Computed values

TiGaSb (space group Fdd2), applied [001]–[010] shear of +2.25% by GGA-PBEsol => density of states within about 0.2 eV of the Fermi level 0.389 states/eV per atom, energy relative to the unstrained cell 1.469 meV/atom, shear stress 1.153 GPa
Pt<sub>6</sub>GaPb (space group P4/mmm) by r2SCAN meta-GGA => density of states within about 0.2 eV of the Fermi level 0.480 states/eV per atom